According to rev-vdW-DF2, monoclinic NbSeS (space group #12) has an electronic density of states near the Fermi level (within about 0.4 eV) of 0.542 states/eV per atom. According to N12, tetragonal La₂FeRuAl₆ (space group #123) (SL with (m, n) = (1, 1)) has a volume of 19.4 Å³/atom. According to DFT-HSE06, LaAuIn3 (space group I4mm) has a volume of 25.5 Å³/atom. At the DFT-PBEsol level, orthorhombic Pt₅Ru (space group #65) shows an E_form of 0.02 eV atom⁻¹. According to PBEsol+DMFT, tetragonal MoWFe₂Pt₄ (space group #123) (SL with (m, n) = (2, 2)) has a largest screened d-shell local moment in the paramagnetic phase of 2.608 μB and a maximum short-time (τ = 0) d-shell moment of 2.812 μB. At the DFT-PBEsol level, tetragonal Co₄Mn₂GaSi (space group #129) (SL with (m, n) = (2, 2)) shows a density of 8.408 g/cc, a mean nearest-neighbour (NN) spacing of 2.403 Å, an a of 3.947 Å, a c lattice constant of 11.24 Å, an average bond length from Ga to its 8 closest atoms of 2.450 Å and an average bond length from Si to its 8 closest atoms of 2.397 Å. According to DFT-HSE06, cubic Ni₃Bi (space group #221) has an electronic density of states near the Fermi level (within about 0.4 eV) of 0.550 states/eV per atom. At the PET-OMat-S (machine-learned potential) level, trigonal HfRh₂P₂ (space group #164) shows an E_form of -0.95 eV atom⁻¹. At the GAM level, tetragonal Ta₂S (space group #129) shows an electronic density of states near the Fermi level (within about 0.4 eV) of 0.519 states/eV per atom. At the mBEEF level, Ag2SiSSe2 (space group Cmc21) shows a strong optical absorption onset E_onset at 10 μm⁻¹ of 2.480 eV, a spectral reflectance at 589 nm of 25.16 %, a refractive index n (λ = 589 nm) of 3.003, an absorption index k at 589 nm of 0.165, a refractive index n (λ = 193 nm) of 2.072 and an absorption index k at 193 nm of 1.482. At the SCAN level, gamma-CuTi-type TiAg (remark: doubtful: the average over energy may be far from the value at the Fermi level itself, and can even change the other way) shows an electronic density of states near the Fermi level (within about 0.4 eV) of 0.532 states/eV per atom. At the DFT (LDA) level, hexagonal Rb₂Zn₂AsP (space group #187) (SL with (m, n) = (1, 1)) shows a volume of 25.4 Å³/atom.